Simulation summary

HSE06 gives monoclinic cesium strontium cerium oxide Cs$_3$Sr$_2$CeO$_6$ (space group C2/m, #12) a calculated E$_g$^dir of 0.43 eV.
r2SCAN gives HgF2 (space group Fm-3m) a C$_{11}$ of 159 GPa, a C$_{12}$ of 78.9 GPa and a C$_{44}$ of 10.5 GPa.
r2SCAN predicts that rhombohedral Hf-Ta-Fe compound HfTa$_2$Fe$_9$ (space group R$\bar{3}$m, #166) has a Hf 5d contribution to N(E$_F$) in states per eV per Hf atom of 0.32, a Ta 5d contribution to N(E$_F$) in states per eV per Ta atom of 0.71 and a Fe 3d contribution to N(E$_F$) in states per eV per Fe atom of 0.41.
r2SCAN gives HfTi (space group Cmcm) a ⟨V$_{Bader}$⟩(Hf) of 21.9 Å³ and a ⟨V$_{Bader}$⟩(Ti) of 17.8 Å³.
r2SCAN gives tetragonal ZrAl$_3$ a lightness in the CIE L*a*b* color space of 81, a redness (a*) of -1, a b* value of 4 and a metric chroma C*$_{ab}$ of 4.
r2SCAN gives orthorhombic Zn-Ga-Al compound Zn$_2$Ga$_8$Al$_3$ (space group Cmmm, #65) a ⟨V$_{Bader}$⟩(Zn) of 16.1 Å³, a ⟨V$_{Bader}$⟩(Ga) of 20.4 Å³ and a ⟨V$_{Bader}$⟩(Al) of 13.2 Å³.
r2SCAN+rVV10 gives tetragonal Mg-Ga-Bi compound MgGaBi$_2$ (space group P4/mmm, #123) a ⟨V$_{Bader}$⟩(Mg) of 8.2 Å³, a ⟨V$_{Bader}$⟩(Ga) of 22.8 Å³ and a ⟨V$_{Bader}$⟩(Bi) of 36.1 Å³.
r2SCAN gives tetragonal Zr-Ni-Ir compound Zr$_5$Ni$_2$Ir (space group I4/mcm, #140) a calculated energy gap of 0.00 eV.